DFT results

According to TASK, Zn2HgPbS4 (space group R3m) has a hole mass (harmonic mean over directions) of 0.588 m_e.

According to r2SCAN, Na2Li2ZrO4 (space group C2/m) (remark: doubtful) has a hole mass (harmonic mean over directions) of 1.485 m_e.

At the HLE16 level, TiK2Cl2I4 (space group C2/m) (remark: doubtful) shows a hole mass (harmonic mean over directions) of 1.379 m_e.

According to r2SCAN, tetragonal lanthanum fluoride selenide has a hole mass (harmonic mean over directions) of 0.500 m_e.